First-principles data

| Compound | Case | Method | Remark | Initial-state part of the Mn 2p3/2 shift (relative to Mn bonded to 8 C in gaseous Mn(MeCp)(CO)3) [eV] |
|---|---|---|---|---|
| silanol-terminated SiO2 (α-cristobalite, (101) face) with 4.9 single ≡Si–OH sites per nm² | Mn atom (in C7H9Mn; bonded to 5 C, and to 2 O of the surface) of the adsorbed product of the step O-H* + Mn(EtCp)2 → O-Mn(EtCp)* + EtCpH, θ = 0.61 nm⁻² | r2SCAN ΔSCF on r2SCAN+rVV10 geometries | not checked against measurements; the free molecule's spin state is unsure; the product may have lower forms; about the mean of a spin-split line; less sure for a transition metal in a compound | -0.94 |